DFT results

We ran r2SCAN meta-GGA on cubic AlPdIrZr in F-43m and found that its lattice parameter a is 6.377 angstrom, its ρ<sub>calc</sub> is 10.68 g/cc, its average nearest-neighbour interatomic distance is 2.761 angstrom and its shortest interatomic distance is 2.761 angstrom. We ran HSE06 hybrid DFT on orthorhombic AuAgCs<sub>2</sub>Cl<sub>5</sub>F in Fmm2 and found that its formation energy per atom is -1.3 eV atom⁻¹. We ran HSE03 on orthorhombic Ca<sub>2</sub>SrTe<sub>3</sub>(010) surface in Immm (12.8 Å film) and found that its EA is 2.6 eV. When monoclinic ordered Hg<sub>0.125</sub>Zn<sub>0.875</sub>S<sub>0.875</sub>Te<sub>0.125</sub> in Pm is calculated with MACE-MPA-0 (machine-learned potential), the bulk modulus B<sub>0</sub> is 61 GPa. When a neutral indium vacancy (site 1 of 4) in monoclinic Ga<sub>2</sub>In<sub>4</sub>P<sub>5</sub>As in Pm (24-atom cell) is calculated with TASK, the calculated maximum gap around the Fermi energy is 1.178 eV and the calculated occupied-unoccupied gap is 0.000 eV. We ran DFT (PBEsol) on trigonal Sn<sub>6</sub>Ru<sub>17</sub>FeSc<sub>12</sub> in P-31m and found that its N(E) within ~0.4 eV of E<sub>F</sub> is 0.762 states/eV per atom, its spin polarization around the Fermi energy is -10.82 % and its maximum atom-resolved spin moment is 2.053 μB. When a neutral barium vacancy in rhombohedral RhSrBaGe in R3m (28-atom cell) is calculated with r2SCAN meta-GGA, the N(E) within ~0.4 eV of E<sub>F</sub> is 0.882 states/eV per atom. We ran DFT-LDA on the (11-20) surface of CoCuSnBi in P3m1 (4.1 Å film) (remark: doubtful) and found that its N(E) within ~0.2 eV of E<sub>F</sub> is 0.574 states/eV per atom. We ran r2SCAN meta-GGA on orthorhombic TaSiGe in Fmm2 and found that its ρ<sub>calc</sub> is 10.19 g/cc, its average nearest-neighbour interatomic distance is 2.717 angstrom, its mean interatomic distance between germanium and its 10 nearest neighbouring atoms is 2.740 angstrom and its mean interatomic distance between silicon and its 10 nearest neighbouring atoms is 2.734 angstrom. We ran HSE06 hybrid DFT on a neutral tin-on-silicon antisite (next to 1 Ge and 3 Sn) in monoclinic Sn<sub>3</sub>Ge<sub>5</sub>Si<sub>4</sub> in Cm (36-atom cell) and found that its calculated occupied-unoccupied gap is 0.018 eV. We ran rev-vdW-DF2 on ScBiSb2S6 in Cm and found that its formation energy per atom is -0.7 eV atom⁻¹. When rhombohedral Ni<sub>3</sub>PtSc<sub>4</sub> in R-3m is calculated with HSE06 hybrid DFT, the calculated band-gap energy is 0.0 eV. When a neutral yttrium-on-platinum antisite in tetragonal Pt<sub>2</sub>YLa<sub>2</sub> in P4/mbm (30-atom cell) is calculated with HSE06 hybrid DFT, the N(E) within ~0.4 eV of E<sub>F</sub> is 0.810 states/eV per atom. We ran HISS on a two-dimensional structure of HfSeHBr (remark: doubtful) and found that its EA is 3.7 eV. We ran DFT-LDA on a two-dimensional structure of CdPb<sub>3</sub>SSe<sub>3</sub> (remark: doubtful) and found that its ionization energy is 4.9 eV. When tetragonal ordered HgGe<sub>0.5</sub>Si<sub>0.5</sub>As<sub>2</sub> in I-4 is calculated with SOGGA, the calculated occupied-unoccupied gap is 0.089 eV. We ran HSE06+D3 on a two-dimensional structure of monoclinic TaNaOCl<sub>4</sub> in C2/m (1 layer) and found that its calculated band-gap energy is 4.2 eV. When tetragonal ordered Mg<sub>2.5</sub>Zn<sub>0.5</sub>Ag<sub>2</sub>(110) surface in P4/mmm (9.4 Å film) is calculated with HSE06 hybrid DFT, the calculated band-gap energy is 0.0 eV. We ran r2SCAN meta-GGA on monoclinic ordered Mg<sub>0.4</sub>Cd<sub>0.6</sub>Se<sub>0.4</sub>Te<sub>0.6</sub> in Cm and found that its volume is 32 A^3/atom. We ran HSEsol on orthorhombic GaCaSrSi in Amm2 and found that its N(E) within ~0.4 eV of E<sub>F</sub> is 0.281 states/eV per atom. We ran DFT (PBEsol) on lutetium substituting for manganese in τ-manganese aluminum (1 in 16) and found that its substitution energy is 1.3 eV. When tetragonal Al<sub>2</sub>AgZr<sub>2</sub>(100) surface in P4/mbm (6.6 Å film) is calculated with r2SCAN meta-GGA, the γ<sub>surf</sub> is 1.9 J m-2. We ran rMS-RPBEl on rhombohedral palladium monoselenide(11-20) surface in R3m (10.6 Å film) and found that its N(E) within ~0.2 eV of E<sub>F</sub> is 0.451 states/eV per atom. When the (010) surface of Bi3SeS3 in P21/m (9.6 Å film) is calculated with r2SCAN meta-GGA, the calculated band-gap energy is 0.0 eV. We ran PET-OMat-S (machine-learned potential) on a neutral Te vacancy (site 1 of 3) in a sheet of WMoSeTe3 (36-atom cell, from the pure elements) and found that its E<sub>form</sub> is 2.5 eV. When a neutral O interstitial in Sn5STe4 in C2/m (30-atom cell, from the pure elements) is calculated with r2SCAN+rVV10 (remark: doubtful: the cells may differ in a second way, such as a distortion that only some of them made, so their differences needn't come from the stated change), the E<sub>form</sub> is -1.2 eV. When a neutral iron vacancy in tetragonal Rh<sub>3</sub>FeSc<sub>4</sub> in I4/mmm (32-atom cell, from the pure elements) is calculated with r2SCAN+rVV10 (remark: doubtful: a missing or small moment may come from starting with too little spin, or none), the E<sub>form</sub> is 0.0 eV. When hexagonal NiFeGe in P-62m is calculated with SevenNet-l3i5 (machine-learned potential), the volume is 12 A^3/atom. We ran PET-MAD-S 1.6+D3(BJ) (machine-learned potential) on tetragonal Rb<sub>2</sub>TeBr<sub>4</sub>I<sub>2</sub> in I4/m and found that its formation energy per atom is -1.3 eV atom⁻¹. When orthorhombic In<sub>2</sub>La<sub>3</sub>(010) surface in Immm (3.7 Å film) is calculated with r2SCAN meta-GGA, the γ<sub>surf</sub> is 1.1 J m-2. We ran PET-OMat-S+D3(BJ) (machine-learned potential) on Cl substituting for Se (site 4 of 8) in Hf2ZrTiSe8 in P1 (1 in 16) and found that its substitution energy is -0.9 eV. When the (110) surface of InSn in I41/amd (5.1 Å film) is calculated with DFT-LDA, the N(E) within ~0.2 eV of E<sub>F</sub> is 0.525 states/eV per atom.